r²SCAN run on YCo5 (P6/mmm) finished: formation energy = -0.07 eV/atom
r²SCAN run on Fe2Co2GaBi (P-6) finished: net magnetic moment μ = 1.43 μB/atom
r2SCAN+rVV10 run on LiMgVO4 (Cmcm) finished: mass density = 3.27 g cm⁻³, energy relative to the most stable decomposition products = -5 meV per atom, cohesive energy (E_coh) = 5.59 eV/atom
HSE06 run on Zn15GeSe16 (I-43m) finished: theoretical VBM–CBM gap = 1.49 eV